Simulation summary

formula	symmetry	theory	result
AgFeCrO5	C2/c	r2SCAN+rVV10	crystal density 5.15 g/cm3; ΔE vs. competing phases 39 meV per atom; cohesive energy Ec 4.73 eV atom⁻¹
K3SbS3	R3m	DFT (r2SCAN)	crystal density 2.59 g/cm3
AgLaO2	P63/mmc	DFT (r2SCAN)	net spin moment 0.0 μB/atom
BeSiO3	R-3m	DFT (r2SCAN)	net spin moment 0.0 μB/atom